{"formula": "La3NbO7", "sg": "Cmcm", "xc": "hybrid DFT (HSE06)", "ΔE_f [eV per atom]": -3.41}
{"formula": "PbThO4", "sg": "P21/c", "xc": "HSE06+D3", "ΔE_f [eV per atom]": -2.41}
{"formula": "CsRbPtGe2", "sg": "P-1", "xc": "r2SCAN+rVV10", "ΔE_f [eV per atom]": -0.29}
{"formula": "AlHSiO4", "sg": "P2/m", "xc": "DFT (r2SCAN)", "ΔE_f [eV per atom]": -2.58}
{"formula": "Ir3Ga3Ge4", "sg": "Im-3m", "xc": "DFT (r2SCAN)", "ΔE_f [eV per atom]": -0.40}
{"formula": "Cd2ZnPSCl", "sg": "Cc", "xc": "DFT (r2SCAN)", "ΔE_f [eV per atom]": -0.69}
{"formula": "Cs16Ag7Bi8InBr48", "sg": "R-3", "xc": "hybrid DFT (HSE06)", "ΔE_f [eV per atom]": -1.25}
{"formula": "Lu3Al3V2O12", "sg": "Ia-3d", "xc": "DFT (r2SCAN)", "ΔE_f [eV per atom]": -3.37}
{"formula": "SnSi9", "sg": "Imm2", "xc": "DFT (r2SCAN)", "ΔE_f [eV per atom]": 0.05}
{"formula": "Eu3IrC4", "sg": "C2/m", "xc": "r2SCAN+rVV10", "ΔE_f [eV per atom]": -0.34}
{"formula": "Nb4CoGa", "sg": "Pm", "xc": "DFT (r2SCAN)", "ΔE_f [eV per atom]": -0.20}
{"formula": "Al3PS3", "sg": "Pmn21", "xc": "r2SCAN+rVV10", "ΔE_f [eV per atom]": -1.08}
{"formula": "Pt7AuSb16", "sg": "R-3", "xc": "r2SCAN+rVV10", "ΔE_f [eV per atom]": -0.47}
{"formula": "Cs3Li2MgPSeS", "sg": "P4/nmm", "xc": "rev-vdW-DF2", "ΔE_f [eV per atom]": -1.08}
{"formula": "Ca2PbO4", "sg": "Pbam", "xc": "hybrid DFT (HSE06)", "ΔE_f [eV per atom]": -2.14}
{"formula": "Ni5MnO6", "sg": "P-3m1", "xc": "r2SCAN+U", "ΔE_f [eV per atom]": -1.35}
{"formula": "Ba4La16Ni20Sn37Sb3", "sg": "Cm", "xc": "DFT (r2SCAN)", "ΔE_f [eV per atom]": -0.67}
{"formula": "Li6TeS2", "sg": "P-31m", "xc": "hybrid DFT (HSE06)", "ΔE_f [eV per atom]": -1.24}
{"formula": "monoclinic NbTe2", "xc": "optB86b-vdW", "ΔE_f [eV per atom]": -0.46}
{"formula": "Sc3ZrGaSi2Te", "sg": "Cmcm", "xc": "DFT (r2SCAN)", "ΔE_f [eV per atom]": -0.95}
{"formula": "Ge7Se12Cl4", "sg": "P-4", "xc": "HSE06+D3", "ΔE_f [eV per atom]": -0.47}
{"formula": "Ag5CrF8", "sg": "P21/c", "xc": "DFT (r2SCAN)", "ΔE_f [eV per atom]": -1.72}
{"formula": "CdZn2Te3", "sg": "Cc", "xc": "r2SCAN+rVV10", "ΔE_f [eV per atom]": -0.52}
{"formula": "CsTa16Si4Te16", "sg": "P422", "xc": "r2SCAN+rVV10", "ΔE_f [eV per atom]": -0.61}
{"formula": "CaTa2O6", "sg": "P-31m", "xc": "DFT (r2SCAN)", "ΔE_f [eV per atom]": -3.24}
{"formula": "Mn3Pd6Bi", "sg": "C2/m", "xc": "DFT (r2SCAN)", "ΔE_f [eV per atom]": -0.40}
{"formula": "ZrGaGe", "sg": "Cmcm", "xc": "DFT (r2SCAN)", "ΔE_f [eV per atom]": -0.56}
{"formula": "Zn2ZrON2", "sg": "P63mc", "xc": "DFT (r2SCAN)", "ΔE_f [eV per atom]": -1.24}
{"formula": "LiHgGaGeP4", "sg": "I-4", "xc": "r2SCAN+rVV10", "ΔE_f [eV per atom]": -0.20}
{"formula": "normal spinel MgAl2O4", "xc": "DFT (r2SCAN)", "ΔE_f [eV per atom]": -3.25, "experimental value": "formation enthalpy -552.8 kcal/mol (spinel, 298 K)"}
{"formula": "ScTaRe3Al", "sg": "P63mc", "xc": "DFT (r2SCAN)", "ΔE_f [eV per atom]": -0.38}
{"formula": "NdTaO4", "sg": "P21/c", "xc": "DFT (r2SCAN)", "ΔE_f [eV per atom]": -3.38}